Computed values

Calculations on an O vacancy holding one H (charge 0; as H on metal; the missing O was bonded to 3 Ga; nearest metals Ga at 1.8 Å, Ga at 2.1 Å, Ga at 2.3 Å, Ga at 3.2 Å and Ga at 3.3 Å) in amorphous In-Ga-O with In:Ga = 1:5 with LAK on r²SCAN geometries (remark: not checked against measurements; a learned potential made the glass; it may ionize in a larger cell; this form is never the stable one in HSE06) yield a standard deviation of the whole ESR pattern from In, Ga and H hyperfine splittings of 276.5 mT, a standard deviation of the whole ESR pattern from In, Ga and H hyperfine splittings (without the nucleus that adds most) of 30.8 mT and a participation ratio of the spin (as a share of a cell of about 180 atoms) of 0.041.

With DFT-r2SCAN, we obtain for silicon carbide (SiC) (P6$_3$mc) (4H, (11$\bar{2}$2)[11$\bar{2}$$\bar{3}$] shear, all other stress components relaxed) (remark: not checked against measurements) an engineering shear strain at the peak stress of 31.5 %.

Calculations on a pair made of a B dopant on a Si site and a Ge dopant on a Si site in alpha-quartz silica (charge 0, spin 1/2, about C1 symmetry, nucleus: Ge with 4 O at 1.72 to 1.77 Å, part of the defect, 1.77 Å from the atom with the most spin) with DFT-HSE06 (remark: the isotropic part lacks core polarization) yield an isotropic ⁷³Ge hyperfine coupling a of 24.1 MHz and an axial ⁷³Ge hyperfine coupling b (A∥ = a + 2b) of 0.46 MHz.

Calculations on Nb$_4$B$_3$C$_2$ (Cmcm) (at the r2SCAN equilibrium geometry, lattice constants ordered c < a < b) with r²SCAN with spin–orbit coupling yield a mean Fermi velocity of 5.76 ×10⁵ m/s.

With DFT-PBEsol, we obtain for Ruddlesden-Popper Sr2HfO4 ((001) film at +2% biaxial strain, space group P42/ncm, the ideal Ruddlesden-Popper cell's axes a ≤ b, single domain at 0 K and fixed strain) (remark: not checked against measurements) a permittivity between fields of ±1 MV/cm (normal to the film) of 13.4, a polarization induced by 1 MV/cm (normal to the film) of 1.10 μC/cm² and an energy density stored at 1 MV/cm (normal to the film) of 0.55 J/cm³.

Calculations on an Al antisite on the N site in wurtzite aluminum nitride (net charge -1, electron spin 1/2, roughly Cs local symmetry) with PBEsol on HSE06 geometries yield a net spin on all the Al atoms of 0.72 electrons and a net spin on all the N atoms of 0.28 electrons.

With DFT-r2SCAN, we obtain for an O atom (neighbours In at 2.12 Å (which has 6 O), In at 2.19 Å (5 O), In at 2.20 Å (6 O), In at 2.25 Å (6 O)) in amorphous In-Ga-Zn oxide (In:Ga:Zn = 3:1:1) (defect-free, quenched sample 3) (remark: not checked against measurements; a learned potential made the glass) an initial-state O 1s binding-energy shift (relative to its element's mean in the defect-free film) of 0.08 eV.

Calculations on anion dissociation (GeH$_3$⁻ → GeH$_2$⁻ + H, gas phase) with ωB97M-V//ωB97X-D3(BJ) (remark: not checked against measurements) yield a dissociation energy at 0 K of 2.98 eV.

With r²SCAN-D4/SMD//B3LYP-D4 with no outer waters and a literature proton hydration energy, we obtain for the acid dissociation [Cu(C$_2$HO$_4$)(H$_2$O)$_5$]⁺(aq) ⇌ [Cu(C$_2$O$_4$)(H$_2$O)$_4$](aq) + H$_2$O + H⁺(aq) (ligand, in any protonation state: oxalate) (remark: the same calculation in ωB97M-V/SMD missed its lab check; the method's mean absolute error on like measurements is 4.0 log units) a pKa at 25 °C of -5.0.

Calculations on the isolated neutral Fe–Kr diatomic system (lowest electronic state found, interaction energy divided by the bare nuclear Coulomb repulsion) with scalar-relativistic r²SCAN (remark: not checked against measurements) yield a screening function (0.25 Å apart) of 0.179, a screening function (0.3 Å apart) of 0.142, a screening function (0.35 Å apart) of 0.111, a screening function (0.4 Å apart) of 0.0867, a screening function (0.45 Å apart) of 0.0693 and a screening function (0.5 Å apart) of 0.0565.

With CCSD(T)//ωB97X-D3(BJ), we obtain for the gas-phase dissociation S2 → S + S (parent molecule: disulfur) (remark: not checked against measurements) a bond dissociation energy at 0 K of 4.29 eV.

With HSE06 on r²SCAN geometries, we obtain for an O atom (bonded to 2 In and 2 Zn at 1.95 to 2.16 Å) in amorphous In-Zn oxide (In:Zn = 1:3) (defect-free, quenched sample 4) (remark: such values missed their lab check; a learned potential made the glass) a quadrupole coupling C_Q of ¹⁷O of 3.29 MHz.

Calculations on C at the Σ75 (3 $\bar{4}$ 0)/(2 $\bar{1}$1 10) 52.2° asymmetric GB in CsCl-type NiAl (lowest arrangement found, 3.25 solute atoms per nm²) with DFT-r2SCAN (remark: the solute changed the boundary's structure) yield a shortest C-Ni distance of 1.90 Å and a mean Voronoi volume of the C solute atoms of 8.0 Å³.

With DFT-HSE06, we obtain for wz-Zn$_{0.67}$Mg$_{0.33}$O with Ce and compensating vacancies on 2.08% and 2.08% of the cation lattice sites, respectively (0 GPa, Zn$_{30}$Mg$_{16}$CeO$_{48}$ quasirandom supercell, single configuration) (remark: not checked against measurements) an electromechanical coupling kt² of 11.1 %.

Calculations on the reaction RuCpEt(CO)2 → C9H9O2Ru* + H* (by C-H scission; RuCpEt(CO)2 = dicarbonyl(cyclopentadienyl)(ethyl)ruthenium) at a full inhibitor layer of aniline (bound by aniline → C6H6N* + ½ H2; 1.9 per nm²) on bare Ru(0001) (1.57 nm² cell) with rev-vdW-DF2//r²SCAN+rVV10 (remark: not checked against measurements; a higher saddle may lie on the way; an unconfirmed saddle) yield a transition-state energy (relative to the separated reactants) of -1.02 eV, an activation barrier (from the adsorbed state) of 0.47 eV and a shift of the transition-state energy by the inhibitor (inhibited less uninhibited surface, each at its best site) of 1.50 eV.

Calculations on the gas-phase reaction IrF$_6$ + HCOOH → Ir(HCOO)F$_5$ + HF with ωB97X-D3(BJ) yield an activation entropy at 298 K and 1 bar (from separated reactants, quartet path) of -120.0 J/(mol K) and a zero-point contribution to the activation enthalpy (from separated reactants, quartet path) of -11.9 kJ/mol.

Calculations on the recoil ejection of SiH2 from the surface of Si(111), with one H on each top Si atom, then modified (added H: 3.5 per nm²) (SiH$_2$ recoiling as a unit along the outward normal, bound to the surface by 2 Si–Si bonds, its Si initially 0.94 Å below the uppermost atom, 1.15 nm² supercell at 0 K) with RPBE on r²SCAN geometries (remark: the same calculation in r2SCAN missed its lab check on differences between elements' cohesive energies) yield a frozen-atom removal energy (to take neutral SiH2 far away with every atom frozen) of 4.31 eV.

Calculations on tetrakis(dimethylamido)hafnium adsorbed on a full inhibitor layer of iodoethane (bound by EtI → C2H4* + I* + ½ H2; 2.7 per nm²), less one molecule per cell, on clean W(110) surface (supercell area of 1.48 nm²) with transition-state theory on optB88-vdW//r²SCAN+rVV10 (remark: not checked against measurements; the reference layer relaxed to a lower form; with estimated vibrations) yield a Arrhenius activation energy of molecular desorption (250 °C) of 1.00 eV, a log10 of the rate constant of molecular desorption in s⁻¹ (150 °C) of 7.1, a log10 of the rate constant of molecular desorption in s⁻¹ (250 °C) of 9.4 and a log10 of the rate constant of molecular desorption in s⁻¹ (350 °C) of 11.0.

With DFT-PBEsol, we obtain for randomly distributed P_Co substitutional defects in cobalt (Co) (P6$_3$/mmc) (concentration of 6.2 per 100 lattice sites, magnetic moments initialized parallel) a density of states at the Fermi level of 0.89 states/(eV atom).

Calculations on the reaction 2 Rh(acac)3(g) + 9 Al(N(CH3)2)3(g) + 15/2 H2(g) → Rh2Al9(s) + 6 CH3CHCH2(g) + 27 CH3NCH2(g) + 6 C2H4(g) + 12 H2O(g) (acac: acetylacetonate) with optB88-vdW//rev-vdW-DF2 (remark: this method missed its lab check, putting depositions too far uphill) yield an electronic reaction energy of 33.34 eV, a reaction free energy with each gas at 1 bar (200 °C) of 4.46 eV, a reaction free energy with each gas at 1 bar (300 °C) of -1.14 eV and a reaction free energy with each gas at 1 bar (400 °C) of -6.67 eV.

With DFT-r2SCAN, we obtain for an O atom (neighbours Zn at 1.92 Å (which has 3 O), Zn at 2.07 Å (5 O), In at 2.15 Å (5 O), In at 2.18 Å (4 O); 2.98 Å from the defect) at interstitial H (charge -1; as H on metal; nearest metals In at 1.7 Å, Ga at 3.1 Å, Ga at 3.5 Å, Zn at 3.7 Å and Ga at 3.7 Å) in underdense amorphous InGaZnO$_4$ of density 5.24 g/cm³ (remark: such values missed their lab check; a learned potential made the glass; usually not the lowest form at this charge) a quadrupole coupling C_Q of ¹⁷O of -3.60 MHz and a field-gradient asymmetry η of 0.10.

Calculations on Ga-N bond breaking by F⁻(aq) in GaN modeled as a Ga(OH)$_2$(H$_2$O)-NHGa(OH)$_2$(H$_2$O) cluster (3 additional explicit water molecules, 1 M etchant, pathway in which the metal first binds the incoming group) with B3LYP-D4/C-PCM (remark: this method missed its lab check; the metal has fewer neighbors than in many solids, so may react far more easily than its film; the metal may hold too few waters; ωB97M-V's barriers on metals are below measured ones; forms with a further bridge, which can be much lower, were left out) yield a Gibbs energy rise at 25 °C (between the two points that set ωB97M-V's barrier) of 60.4 kJ/mol.

Calculations on C in place of Si at the Σ = 5 (310) symmetric tilt grain boundary (tilt axis [001]) in fluorite CoSi$_2$ (area per solute atom of 0.89 nm²) with DFT-r2SCAN (remark: not checked against measurements; the host has moments that may be an artifact; the fracture surfaces are metastable) yield a Rice-Wang change in the work of separation per solute atom (negative if embrittling) (solute at its most stable site on either fracture surface) of -0.16 eV, a change in the work of separation per area (solute at its most stable site on either fracture surface) of -0.03 J/m² and a free-surface segregation energy from a substitutional site in bulk CoSi2 (negative if bound) (solute at its most stable site on either fracture surface) of -2.29 eV.

With r²SCAN+rVV10//PBE0-D3(BJ), we obtain for the gas-phase reaction MoI3 → MoI2 + I (remark: not checked against measurements) a reaction enthalpy at 298 K of 259.2 kJ/mol.

Calculations on the hcp Ru(0001) / FeB-type TiSi(010) junction (listed from the bottom up, matched at 15:3 surface cells, strained by up to 1.6%, each crystal's close-packed rows turned from the last one's by 8°) with RPBE (remark: the same calculation in r2SCAN missed its lab check; an idealized interface) yield a work of adhesion (between the lower Ru and the upper TiSi) of 3.65 J/m².

Calculations on P42/nmc HfO$_2$ containing 6.25 cation% Sc, compensating O vacancies on 1.56% and further uncompensated O vacancies on 3.12% of the O sites (0 GPa, Hf$_{30}$Sc$_2$O$_{61}$ quasirandom supercell, single configuration) with DFT (LDA) (remark: the same calculation in r2SCAN+rVV10 missed its lab check; the tetragonal cell is distorted, and is tetragonal only on average) yield a mean static permittivity (at fixed strain) of 28.1, a lowest principal static permittivity (at fixed strain) of 21.2, a middle principal static permittivity (at fixed strain) of 27.7 and a highest principal static permittivity (at fixed strain) of 35.3.

Calculations on N migration by the vacancy mechanism in beta-Ga2O3 (C2/m) (path: the lowest for long-range travel along one line, on O's site, paired with a vacancy of O, charge +1) with DFT-r2SCAN (remark: a rival form or path lies close; not checked against measurements) yield a lowest principal value of the saddle's elastic dipole less the ground state's orientation average (positive if it expands the crystal) of -4.8 eV, a middle principal value of the saddle's elastic dipole less the ground state's orientation average (positive if it expands the crystal) of -0.6 eV and a highest principal value of the saddle's elastic dipole less the ground state's orientation average (positive if it expands the crystal) of 3.2 eV.

Calculations on the first transition state in the aqueous cleavage of the Mo-O bond of MoO2(OH)-OMoO2OH (a cluster model of MoO3) by HF2⁻ with NH4⁺ (3 further explicit waters, etchant at 1 mol/L, its parts already together, a path on which the metal first binds the new group; at this point: Mo-F forms and H transfer) with ωB97M-V/SMD//B3LYP-D4 yield a Mo-O Wiberg bond order (bond to the leaving group) of 0.77, an intrinsic atomic orbital charge on the central Mo of 1.94 e, an intrinsic atomic orbital charge on the leaving O of -0.82 e and a Mo-F Wiberg bond order (forming bond) of 0.08.

With r²SCAN-D4//ωB97X-D3(BJ), we obtain for gaseous ZrF3 (name: zirconium trifluoride) (remark: not checked against measurements) an adiabatic ionization energy of 7.85 eV, a vertical electron affinity of 0.80 eV, an adiabatic electron affinity of 0.83 eV and an anion vertical detachment energy of 0.89 eV.

Calculations on Ti(CH3)2Cp2 adsorbed on Si-terminated C54-TiSi2(111) precovered with 17.6 Ti per nm² (A = 1.82 nm²) with rev-vdW-DF2 (remark: this method missed its lab check on clean surfaces; the program warned about an electronic state; it may split as it lands) yield an adsorption energy (negative if bound) of -2.85 eV.

Calculations on the isolated neutral Sc–Y diatomic system (lowest electronic state found, relative to the separated-atom limit) with scalar-relativistic CCSD(T) (remark: not checked against measurements) yield an interaction energy (0.4 Å apart) of 2750.8 eV, an interaction energy (0.45 Å apart) of 1954.1 eV, an interaction energy (0.5 Å apart) of 1436.4 eV, an interaction energy (0.6 Å apart) of 837.5 eV, an interaction energy (0.7 Å apart) of 514.2 eV and an interaction energy (0.8 Å apart) of 322.2 eV.

Calculations on gaseous CoBr(CO)2 (name: bromodicarbonylcobalt) with ωB97X-D3(BJ) yield a Co-Br distance of 2.282 Å, a Co-C distance (center to ligand) of 1.898 Å, a smallest Br-Co-C angle of 128 degrees, a largest Br-Co-C angle of 130 degrees and a C-Co-C angle of 102 degrees.